Calculated properties

rev-vdW-DF2 predicts that ordered WSe1.75Te0.25 (space group #6) (-1.6% biaxial strain in the (001) plane) has a computed E_gap of 0.9 eV.

HSE06@PBE predicts that Al2SeS (space group P-6m2) has a computed E_gap of 2.0 eV.